DFT results

crystal & symmetry & system & method & electron affinity [eV] \\
\hline
rhombohedral AgCuF$_{6}$ & R$\bar{3}$ & (11$\bar{2}$0) surface plane, 5.2 Å thick layer & DFT-PBEsol & 8.82 \\